Computed values

Task: estimate the PBEsol result for FeSi-type RuSi (+2% biaxial strain in the (001) plane).
Answer: mass density 8.153 g/cm^3, mean distance to the closest neighbouring atom 2.389 Å, shortest Si–neighbor distance in the first coordination shell 2.389 Å, maximum distance from Si to its first-shell neighbors 2.984 Å and lattice strain perpendicular to the (001) planes -1.981 %
Measurements on unstrained RuSi (cubic, T^4, P213) find a density of 8.3 g/cm³.

Task: estimate the PBE result for tetragonal EuPdAgAs₂ (P4/nmm).
Answer: mass density 8.193 g/cm^3, mean distance to the closest neighbouring atom 2.711 Å, cell length a 4.460 Å, unit-cell edge length c 10.52 Å and average Ag-site bond length (4 nearest neighbors) 2.726 Å